First-principles data

crystal, case, method, remark, harmonic wavenumber of the band's lowest mode [cm-1], harmonic wavenumber of the band's highest mode [cm-1], harmonic wavenumber (as seen by a field normal to the surface) [cm-1], harmonic wavenumber (as seen by a field parallel to the surface) [cm-1]
"hydroxylated α-cristobalite SiO2(101) (single silanols, 4.9 OH/nm²)", "band of the symmetric N-C stretch of CH3 bonded to N (3 modes per cell) at the reacting site before the step O-Mo(NMe2)3* → O-MoH(NMe2)2* + MeN=CH2 (earlier: Mo(NMe2)4 binds at O-H and loses NMe2 as HNMe2), 1.6 nm² per periodic cell", r2SCAN+rVV10, such values missed their lab check in r2SCAN+rVV10, 921, 957, 929, 945